| compound | space group | system | theory | result |
|---|---|---|---|---|
| Ca₂V₂O₇ (calcium pyrovanadate) | No. 12 | (110) surface, 5.6 Å thick layer | HSE06 | average nearest-neighbor distance ⟨dNN⟩ 1.790 angstrom; film thickness (nucleus to nucleus) 4.381 angstrom; shortest interatomic contact 1.659 angstrom |
| (100) ThZn₄ surface | No. 139 | 4.2 Å thick layer | r2SCAN | average nearest-neighbor distance ⟨dNN⟩ 2.668 angstrom; film thickness (nucleus to nucleus) 2.516 angstrom; shortest interatomic contact 2.561 angstrom |
| Pd₇Ag₂ | - | (101̄1) slab, approximately 11 Å thick, {311} in cubic notation, with cadmium replacing the outermost silver | PBEsol | average nearest-neighbor distance ⟨dNN⟩ 2.697 angstrom; vertical distance between the top and bottom atoms 9.565 angstrom; nearest-neighbor distance between a substituted site and the rest of the film 2.739 angstrom |
| (101̄0) CoNi₂Zn surface | No. 166 | 5.1 Å thick layer | r2SCAN | average nearest-neighbor distance ⟨dNN⟩ 2.407 angstrom; film thickness (nucleus to nucleus) 4.529 angstrom; shortest interatomic contact 2.354 angstrom |
| ZrTiGe | P-62m | (10-10) surface, 18.3 Å film | r2SCAN | average nearest-neighbor distance ⟨dNN⟩ 2.683 angstrom; film thickness (nucleus to nucleus) 16.91 angstrom; shortest interatomic contact 2.570 angstrom |
| NiSi (nickel monosilicide) | - | (001) slab, approx. thickness 8 Å, Co instead of the outermost Ni | PBEsol | average nearest-neighbor distance ⟨dNN⟩ 2.243 angstrom; vertical distance between the top and bottom atoms 6.625 angstrom; nearest-neighbor distance between a substituted site and the rest of the film 2.211 angstrom |
| (112̄0) Co₂Pd₂Ni₃ surface | No. 160 | 3.9 Å thick layer | r2SCAN | average nearest-neighbor distance ⟨dNN⟩ 2.367 angstrom; film thickness (nucleus to nucleus) 2.842 angstrom; shortest interatomic contact 2.159 angstrom |
| TiSn₂S₂Se₄ | No. 12 | 2D sheet, 2-layer slab | HSE06+D3 | average nearest-neighbor distance ⟨dNN⟩ 2.568 angstrom; vertical distance between the top and bottom atoms 9.403 angstrom; mean interlayer spacing ⟨d⟩ 6.288 angstrom |